Simulation summary

With BEEF-vdW, we obtain for Ba2NiN2 (space group I4/mmm) a magnetic moment of 0.40 μB/atom.

With r²SCAN, we obtain for Fe4Ir4Mn4AlGa3 (space group P-43m, #215) a magnetic moment of 1.75 μB/atom.

Calculations on PtNi3(11-20) surface (space group R-3m, #166) (6.5 Å film) with r²SCAN yield a magnetic moment of 0.72 μB/atom.

With HSE, we obtain for a (010)-oriented film of Ag2Cu2TeO6 (about 9 Å thick (on the ordered crystal's own axes), with Zn for the outermost Cu) a magnetic moment of 0.09 μB/atom.

Calculations on Co3Ag2Cu2(100) surface (space group I4mm, #107) (6.6 Å film) with GGA-PBEsol yield a magnetic moment of 0.72 μB/atom.

With r²SCAN, we obtain for SrAgVTe3(001) surface (space group P21/m, #11) (9.4 Å film) a magnetic moment of 0.33 μB/atom.

With GGA-PBEsol, we obtain for the (100) surface of InMnF3 (space group C2/m) (21.6 Å film) (remark: not the ground state) a magnetic moment of 1.00 μB/atom.

With r2SCAN+rVV10, we obtain for LaNi9In2 (space group P4/mbm, #127) a magnetic moment of 0.26 μB/atom.

With GGA-PBEsol, we obtain for VCoPtPd(100) surface (space group I-4m2, #119) (7.5 Å film) (remark: doubtful) a magnetic moment of 0.06 μB/atom.

With GGA-PBEsol, we obtain for Fe3W (space group Pm-3m, #221) a magnetic moment of 0.43 μB/atom.

With SCAN+rVV10, we obtain for NdTeCl (space group P4/nmm, #129) a magnetic moment of 1.00 μB/atom.

Calculations on Pd2Ni(010) surface (space group Immm, #71) (9.2 Å film) with SOGGA yield a magnetic moment of 0.50 μB/atom.

With EV93, we obtain for FeCuSbAsO6 (space group R3) a magnetic moment of 0.30 μB/atom.

Calculations on BaMo2O6 (space group P-31m) with SOGGA yield a magnetic moment of 0.21 μB/atom.

With r²SCAN, we obtain for K2NiCl4 (space group I4/mmm) a magnetic moment of 0.29 μB/atom.

With HSE, we obtain for K2TiF5 (space group Immm, #71) a magnetic moment of 0.12 μB/atom.

Calculations on MgFe4Rh5(110) surface (space group P4/mmm, #123) (4.2 Å film) with HSE03 yield a magnetic moment of 1.85 μB/atom.

Calculations on RuNi(11-20) surface (space group P3m1, #156) (3.9 Å film) with GGA-PBEsol yield a magnetic moment of 0.32 μB/atom.

With HSE, we obtain for Ti6Al2C (space group Fm-3m, #225) a magnetic moment of 0.26 μB/atom.

With GGA-PBEsol, we obtain for HfCrFeAl(110) surface (space group F-43m, #216) (4.3 Å film) a magnetic moment of 0.90 μB/atom.

With r²SCAN, we obtain for Ti3Pd2 (space group P4/mmm, #123) a magnetic moment of 0.22 μB/atom.

Calculations on a (110)-oriented film of Cs2Rh2NiS4 (about 8 Å thick (on the ordered crystal's own axes), with Se for the outermost S) with HSE yield a magnetic moment of 0.07 μB/atom.

With HSE, we obtain for Hf6Fe2CoN6 (space group Fmmm, #69) a magnetic moment of 0.28 μB/atom.

Calculations on the (10-10) surface of CoPt2Ni3 (space group P-3m1) (6.8 Å film) with DFT-LDA yield a magnetic moment of 0.78 μB/atom.